In$_2$AlP$_3$ [I$\bar{4}$m2], on the lattice of In2AlAs3 / MACE-MPA-0 (machine-learned potential) / bulk modulus B: 46 GPa